crystal; symmetry; system; theory; remark; ²⁹Si a_iso [MHz]; ²⁹Si dipolar hyperfine coupling T (A∥ = a_iso + 2T) [MHz]
diamond cubic Si; Fd-3m; Nb on Si's site, charge 0, spin 1/2, about D2d symmetry, nucleus: Si with 3 Si at 2.34 to 2.35 Å and 1 Nb at 2.51 Å, 2.51 Å from the atom with the most spin, mean of 4 alike; DD-PBE0 on HSE06 geometries; the isotropic part lacks core polarization; 26.8; 1.03